First-principles data

| formula | space group | method | crystal density [g/cc] | atomization energy per atom [eV per atom] |
|---|---|---|---|---|
| trirutile LiFe₂F₆ | P4₂/mnm, #136 | r²SCAN | 3.92 | 4.51 |